Simulation summary

AM05 gives hexagonal YGa3 (P63/mmc, no. 194) an electronic DOS in a window of about ±0.4 eV centered on the Fermi energy of 0.273 states/eV per atom.
DFT-PBEsol gives a substitutional tin impurity at the magnesium site (Sn_Mg) in orthorhombic MgAl3 (Cmmm, no. 65) (substitution level 1/8) (remark: doubtful) an electronic DOS in a window of about ±0.4 eV centered on the Fermi energy of 0.363 states/eV per atom.
revTPSS predicts that tetragonal VTaGeSi3 (P4mm, no. 99) has an electronic DOS in a window of about ±0.4 eV centered on the Fermi energy of 0.353 states/eV per atom.
r²SCAN+D3(BJ) gives monoclinic TiMo3Te8 (Pm, no. 6) an electronic DOS in a window of about ±0.4 eV centered on the Fermi energy of 0.442 states/eV per atom.
RPBE+SOC predicts that a substitutional aluminum impurity at the nickel site (Al_Ni) (next to 8 Ni and 4 Si) in tetragonal ordered Ni3Ge0.5Si0.5 (P4/mmm, no. 123) (16.7% Al doping) has an electronic DOS in a window of about ±0.4 eV centered on the Fermi energy of 0.623 states/eV per atom.
DFT-PBEsol gives hexagonal TaWS4 (P-6m2, no. 187) an electronic DOS in a window of about ±0.4 eV centered on the Fermi energy of 0.328 states/eV per atom.
DFT-PBE predicts that a neutral La vacancy in LaAu2 (Imma) (24-atom cell) has an electronic DOS in a window of about ±0.4 eV centered on the Fermi energy of 0.666 states/eV per atom.
DFT-PBE predicts that a substitutional sulfur impurity at the nitrogen site (S_N) in cubic W3GaN (Pm-3m, no. 221) (25% S doping) has an electronic DOS in a window of about ±0.4 eV centered on the Fermi energy of 0.446 states/eV per atom.
DFT-PBEsol predicts that a substitutional zirconium impurity at the yttrium site (Zr_Y) in tetragonal yttrium dicarbide (I4/mmm, no. 139) (substitution level 1/8) has an electronic DOS in a window of about ±0.4 eV centered on the Fermi energy of 0.268 states/eV per atom.
DFT (r2SCAN) predicts that a neutral zirconium vacancy (V_Zr) (site 2 of 2) in rhombohedral Zr4WC5 (R-3m, no. 166) (30 atoms per supercell) has an electronic DOS in a window of about ±0.4 eV centered on the Fermi energy of 0.380 states/eV per atom.
DFT-PBE predicts that Sb substituting for Sn in SiSn (Pmma) (1 in 16) has an electronic DOS in a window of about ±0.4 eV centered on the Fermi energy of 0.166 states/eV per atom.
r²SCAN+D3(BJ) gives Sc2CN (P4/mmm) an electronic DOS in a window of about ±0.4 eV centered on the Fermi energy of 0.415 states/eV per atom, a VRH shear modulus G of 119.8 GPa, a Young's modulus (Voigt–Reuss–Hill average) of 296.4 GPa, a mixing energy relative to ScN and ScC in the Fm-3m structure of 39.2 meV per atom, a Poisson's ratio (Hill) of 0.237 and a v_L (polycrystal) of 9.280 km s⁻¹.